Simulation summary

formula & symmetry & case & functional & remark & result \\
\hline
BAs & F$\bar{4}$3m & uniaxial tension along [111] superimposed on a constant hydrostatic pressure of 8 GPa, other stress components relaxed, stress and strain relative to the hydrostatic state & r²SCAN & - & volumetric strain at a tensile strain of 1% 0.8 %; volumetric strain at a tensile strain of 2.5% 1.9 %; volumetric strain at a tensile strain of 5% 3.9 %; volumetric strain at a tensile strain of 7.5% 6.0 %; volumetric strain at a tensile strain of 10% 8.2 %; volumetric strain at a tensile strain of 12.5% 10.4 % \\
La$_{2}$O$_{3}$ (amorphous) & - & reaction La-O + H2O → La-OH + H-O of one molecule with one La-O bond, for one 2.45 Å bond chosen for a low-energy transition state, attacked La bonded to 6 O, leaving O bonded to 4 La at 91°, 102° and 152° to that bond & r2SCAN+rVV10 & a learned potential made the glass; other bonds change too & zero-point contribution to the precursor-state energy (referenced to the gas-phase molecule and pristine glass) 0.07 eV \\
amorphous In-Zn oxide (In:Zn = 1:5) & - & O atom (bonded to 3 Zn; to 4 Zn without the defect; 3.45 Å from the defect) at an O vacancy holding two H (charge +2; as one H on metal and a hydroxyl; the missing O was bonded to 4 Zn; nearest metals Zn at 1.7 Å, Zn at 2.0 Å, Zn at 2.2 Å, Zn at 2.6 Å and In at 3.1 Å) & LAK on r2SCAN geometries & such values missed their lab check; a learned potential made the glass; includes a lasting rearrangement of the glass & ¹⁷O QCC (C_Q) 3.03 MHz \\
GaN & - & In incorporated on the Ga sublattice next to Mn incorporated on the Ga sublattice, charge -1, spin 5/2, about Cs symmetry, nucleus: Ga with 4 N at 1.91 to 1.96 Å, 3.23 Å from the atom with the most spin, mean of 2 alike & HSE & - & C$_{Q}$(⁶⁹Ga) -11.8 MHz; asymmetry parameter of the electric-field-gradient (EFG) tensor 0.22; site spin magnetisation (Voronoi-cell integration) 0.007 electrons; PAW-sphere s spin population of the atom 0.002 electrons; p contribution to the site's PAW-sphere spin magnetisation 0.003 electrons; d contribution to the site's PAW-sphere spin magnetisation 0.002 electrons \\
a-In–Ga–Zn–O with cation ratio In:Ga:Zn = 1:1:4 & - & Ga atom (bonded to 4 O at 1.81 to 1.87 Å), non-defective cell, melt-quench realization 6 & LAK on r2SCAN geometries & such values missed their lab check; a learned potential made the glass & ⁷¹Ga C_Q 11.4 MHz \\
the reaction CCCH2O* → CH2CC* + O* on Ir(100) & - & - & rev-vdW-DF2 & - & TS C···O distance (bond cleavage) 2.16 angstrom; absolute value of the transition-state imaginary frequency, frozen slab 364 cm^-1; total net Bader charge of the adsorbed species in the TS geometry -1.01 e; change in forward activation energy on including zero-point energy -0.10 eV \\
beta-Ga$_{2}$O$_{3}$ & C2/m & Ca incorporated on the Ga sublattice next to Hf incorporated on the Ga sublattice, charge +1, spin 1/2, on the Ga site with 6 O at a mean 2.00 Å and the Ga site with 6 O at a mean 2.00 Å, about C1 symmetry, nucleus: Ga with 4 O at 1.80 to 1.91 Å, 1.91 Å from the atom with the most spin & HSE & the isotropic part lacks core polarization & smallest-magnitude principal value of the ⁶⁹Ga hyperfine tensor -69.5 MHz; ⁶⁹Ga principal hyperfine coupling constant (second largest in magnitude) -74.0 MHz; gallium-69 hyperfine parameter along the principal axis of strongest coupling -76.0 MHz \\
aqueous Cd–S oxidation reaction between Br$_{2}$ and the Cd(OH)(H$_{2}$O)$_{2}$–SH molecular cluster model of CdS & - & microsolvated by 3 additional H2O, c(etchant) = 1 mol/L, oxidation in multiple steps & ωB97M-V/SMD//B3LYP-D4 & this method missed its lab check; includes the metal's uptake of water; the metal may hold too few waters & Gibbs energy of the fourth transition state relative to the separated reactants (Cd-O forms and Cd-S breaks, 25 °C) -134.1 kJ/mol; Gibbs energy ΔG of the post-reactive complex relative to the reactants at infinite separation (25 °C) -159.3 kJ/mol \\
amorphous In-Ga-Zn oxide (In:Ga:Zn = 1:1:2) & - & In atom (bonded to 5 O at 2.07 to 2.19 Å), defect-free, quenched sample 8 & r2SCAN with semicore states & such values missed their lab check, which had only other elements; a learned potential made the glass & ¹¹⁵In nuclear quadrupole coupling constant (C_Q) -200 MHz \\
T-phase (P4mm) KNbO$_{3}$ (001) layer between two grounded Ir (001) contacts & - & 16 cation planes with NbO$_{2}$ bottom and KO top terminal layers, strained fcc Ir electrodes fitted to the film, abrupt single-domain model, polarized toward the top interface after self-switching from the opposite polarity, planes numbered in the direction of P & r2SCAN+rVV10 & not checked against measurements & N(E$_{F}$) in cation plane 13 0.0046 per eV per cation; N(E$_{F}$) in cation plane 14 0.00038 per eV per cation; N(E$_{F}$) in cation plane 15 0.075 per eV per cation; N(E$_{F}$) in cation plane 16 0.050 per eV per cation \\
F-covered SiO$_{2}$(0001) (α-quartz, 9.7 F/nm²) & - & etch step (*O)SiF3 + *Si-F → *O-*Si + SiF4(g) (SiF4 leaving, with a neighbour's F; once the site has reacted with 1 HF), simulation cell of 1.44 nm² & rev-vdW-DF2//r2SCAN+rVV10 & r2SCAN+rVV10 missed its lab check on desorption; a better way to the gas may need less & desorption energy E$_{des}$ of the volatile product 0.34 eV \\
monoclinic ZrO$_{2}$ & - & Ga incorporated on the Zr sublattice next to N incorporated on the O sublattice, ground-state configuration in each charge state & HSE & not checked against measurements & shift of the defect formation energy on -1.5% hydrostatic volume change, q = +2, Fermi level pinned at the valence band maximum 39 meV; shift of the defect formation energy on +1.5% hydrostatic volume change, q = +2, Fermi level pinned at the valence band maximum -59 meV; formation enthalpy change of the defect in charge state +2 with -2% equibiaxial strain in the (001) plane, Fermi energy at the valence-band edge 46 meV; formation enthalpy change of the defect in charge state +2 with +2% equibiaxial strain in the (001) plane, Fermi energy at the valence-band edge -228 meV; formation energy change ΔE$_{form}$ at the VBM for defect charge +2 (uniaxial stress ∥ [100], -1% strain) 44 meV; formation energy change ΔE$_{form}$ at the VBM for defect charge +2 (uniaxial stress ∥ [100], +1% strain) -53 meV \\
TiO$_{2}$(101) (anatase, clean surface) & - & surface Ti atom (bonded to 5 O, and to F of the adsorbate; 0.9 Å below the adsorbate-free surface's top heavy atom) beside intact adsorbed octafluorocyclobutane, adsorption density 0.86 nm⁻² & r2SCAN on r2SCAN+rVV10 geometries & - & ground-state Bader charge of Ti 2.27 e; Bader atomic charge q(Ti) in the core-hole final state, hole charge counted 2.08 e \\
amorphous Si$_{3}$N$_{4}$ with surface NH$_{2}$ (4.3 nm⁻²) and NH (4.3 nm⁻²) & - & band of the bend of NH bonded to two Si (mixed with the antisymmetric Si-N stretch of NH bonded to two Si; the higher in wavenumber of 2 such; one mode per cell) at the reacting site before the step N-H* + Hf(NMe2)4 → N-Hf(NMe2)3* + HNMe2, in-plane cell area of 1.2 nm² & r2SCAN+rVV10 & one small patch, and a learned potential made the glass & band composition (share of the assigned motion) 77 % \\
ZrSi$_{2}$ & Cmcm & Cu incorporated on the Zr sublattice & RPBE on r2SCAN geometries & not checked against measurements & solution energy of Cu relative to bulk Cu and bulk Zr 3.43 eV \\
layered hexagonal (held flat) ZnO with La on 8.33% of the cation sites and compensating vacancies on 4.17% of the cation sites & - & stress-free, one quasi-random Zn42La4O48 cell & HSE06 on r2SCAN+rVV10 geometries & this method missed its lab check & calculated E$_{g}$ (counting any defect levels) 2.6 eV \\
bare (110)-oriented tantalum surface & - & ordered monolayer of the carboxylic acid C7HF5O2 (R-COOH → RCOO* + ½ H2, R = pentafluorophenyl), 3.72 × 10¹⁴ molecules/cm², 2 per cell & r2SCAN+rVV10 on rev-vdW-DF2 geometries & not checked against measurements & work function of the surface without the monolayer 5.01 eV \\
MgO(100), initially bare, with O swapped for 2 Cl at 0.7 nm⁻² & - & recoil ejection of Mg from the surface, kick along the outward normal to Mg, 4 Mg-O and 1 Mg-Cl bonds to the surface, 2.45 Å below the highest atom, 1.41 nm² cell at 0 K, one trajectory at 12.66 eV recoil & r2SCAN molecular dynamics & - & attractive force drawing Mg back to the surface after 5.43 fs 2.54 eV/Å; attractive force drawing Mg back to the surface after 11.16 fs 3.92 eV/Å; attractive force drawing Mg back to the surface after 16.38 fs 4.45 eV/Å; attractive force drawing Mg back to the surface after 23.49 fs 4.45 eV/Å; attractive force drawing Mg back to the surface after 32.1 fs 2.80 eV/Å; attractive force drawing Mg back to the surface after 40.68 fs 1.76 eV/Å \\
near-interface oxygen vacancy in a-La$_{2}$O$_{3}$/a-HfO$_{2}$ & - & within a-HfO$_{2}$, 3.2 Å beyond interface 2, first shell of 3 Hf & HISS & one site in one model; the same calculation in HSE06 missed its lab check & effective correlation energy U (negative for negative-U behavior), charge state 0 0.62 eV; effective correlation energy U (negative for negative-U behavior), charge state -1 0.33 eV \\
gaseous NHMe & - & name: methylaminyl radical & binary-encounter-Bethe (BEB) theory on G0W0 levels//ωB97X-D3(BJ) & this method missed its lab check & maximum of the total ionization cross section σ$_{ion}$(E) for electron collisions 5.43 Å² \\
amorphous In-Zn oxide (In:Zn = 1:2) & - & O atom (bonded to 1 In and 3 Zn; 2.30 Å from the defect) at interstitial H (charge -1; as H on metal; nearest metals In at 1.8 Å, Zn at 1.9 Å, Zn at 2.1 Å, In at 2.9 Å and In at 2.9 Å) & LAK on r2SCAN geometries & such values missed their lab check; a learned potential made the glass; usually not the lowest form at this charge & ¹⁷O QCC (C_Q) -2.96 MHz \\
Al$_{2}$O$_{3}$-on-GaN heterostructure with (0001) substrate orientation & - & Al atom (bonded to 4 O at 1.75 to 1.89 Å; 2.4 Å from the defect's centre; 2.2 Å into the amorphous Al2O3 from the interface at the Ga face (0001) of GaN) at an O vacancy with added H (charge +1; 0.7 Å into the amorphous Al2O3 from the interface at the Ga face (0001) of GaN) in a stack & r2SCAN ΔSCF on HSE06 geometries & atoms' shifts narrowly missed their lab check; one small model of the interface; the glass has partly ordered; the frozen core made Al's shifts 12% off in test molecules & XPS binding-energy shift of Al 2p from the same atom's defect-free value 0.99 eV \\
bixbyite In$_{2}$O$_{3}$ & - & Mg incorporated on the In sublattice, at the 24d position, 6 × O at ⟨d⟩ = 2.19 Å & DD-RSH-CAM & - & nearest-neighbour Mg–O distance, charge state +2 2.05 angstrom; magnesium displacement from the lattice site in the +2 charge state 0.22 angstrom; nearest-neighbour Mg–O distance, charge state +1 2.07 angstrom; magnesium displacement from the lattice site in the +1 charge state 0.22 angstrom \\
P diffusion along the (11-21)[1-100] symmetric tilt grain boundary in hcp Ru & - & - & r²SCAN & this method missed its lab check & E$_{seg}$ relative to the most stable bulk Ru site (negative = bound) -1.16 eV \\
a 5-atom Bi cluster on Si(111), with one CH3 on each top Si atom & - & unreacted with the surface & rev-vdW-DF2 & the same calculation in r2SCAN+rVV10 missed its lab check & E$_{upright}$/heaped − E$_{flat}$ -0.83 eV \\
C & Fd$\bar{3}$m & substitutional Au atom, charge -1, spin 1, about C3v symmetry, nucleus: Au with 6 C at 1.89 to 2.54 Å, part of the defect and with the most spin & r2SCAN on HSE06 geometries & - & site spin magnetisation (Voronoi-cell integration) 0.460 electrons \\
(100) crystal plane of beta-phase ZrF$_{4}$, as a surface & - & ligand transfer F* + SiBr4 → Br* + SiFBr3, which hands Br to a top Zr atom (originally bonded to 6 F), surface area of 1.54 nm² per cell & r2SCAN+rVV10 & - & Bader charge of the reacting F at the TS -0.85 e; Bader charge of the reacting Si at the TS 2.71 e; Bader charge of the reacting Br at the TS -0.57 e \\
free-standing (111) slab of polar orthorhombic (Pca21) Hf$_{0.5}$Zr$_{0.5}$O$_{2}$ with 10 cation layers & - & P$_{s}$ along c, interleaved Hf and Zr atomic layers, each surface carrying 4 H$_{2}$O and the positive one donating 1 H⁺ to the negative one, counts per 45 Å² cell & r2SCAN+rVV10 & not checked against measurements & d_7,8 (cation layers numbered from the P+ surface) 2.949 angstrom; d_8,9 (cation layers numbered from the P+ surface) 2.947 angstrom; d_9,10 (cation layers numbered from the P+ surface) 2.940 angstrom \\
amorphous In-Ga oxide (In:Ga = 1:5) & - & Ga atom (with a share of the trapped electrons; neighbours O at 1.86, 1.91 and 1.96 Å; nearest metal Ga at 2.42 Å; 1.7 Å from the defect) at an O vacancy (charge 0; the missing O was bonded to 3 Ga; nearest metals Ga at 1.7 Å, Ga at 2.2 Å, Ga at 2.2 Å, Ga at 3.4 Å and Ga at 3.5 Å) & LAK on r2SCAN geometries & such values missed their lab check; a learned potential made the glass; includes a lasting rearrangement of the glass; the sign means little, as η is near 1 & ⁷¹Ga C_Q -19.2 MHz; EFG tensor asymmetry 0.92 \\
antimonselite (Sb$_{2}$Se$_{3}$) & - & As incorporated on the Se sublattice, Wyckoff position 4c, coordinated by 5 Sb at an average distance of 3.00 Å, most favourable growth conditions, Δμ_As = 0 eV and Δμ_Se = -0.44 eV relative to the elemental phases & r2SCAN+rVV10 with HSE06 band edges & an unsure finite-size correction; not checked against measurements & E$_{f}$(q = +5, E$_{F}$ = E$_{VBM}$) -1.23 eV \\
one oxygen atom introduced into the amorphous Ti$_{38}$B$_{25}$N$_{37}$ structure & - & mean over configurations, site fraction ½ on the most stable site, ideal triplet O$_{2}$ gas reservoir & PBEsol on rescaled r2SCAN geometries & not checked against measurements; a cell of the glass isn't fully settled; a most stable site has a host atom moved to another place, and a lower one may have been missed; a site's energy may be too low, if the glass itself settled; a learned potential made the glass & log₁₀(P$_{gas}$/1 bar) at T = 25 °C -144.2; log₁₀(P$_{gas}$/1 bar) at T = 100 °C -113.3; log₁₀(P$_{gas}$/1 bar) at T = 400 °C -58.7 \\
alpha-quartz GeO2 & P3121 & N on O's site next to P on Ge's site, charge 0, atom: Ge with 1 N at 1.76 Å and 3 O at 1.77 to 1.78 Å, 1.8 Å from the defect & r2SCAN ΔSCF & such values missed their lab check & Ge 2p core-level binding energy shift from the defect-free crystal -0.62 eV; initial-state term of ΔE$_{B}$(Ge 2p) (defective minus perfect crystal) -0.50 eV; final-state relaxation contribution to the Ge 2p BE shift from the perfect-lattice value -0.12 eV \\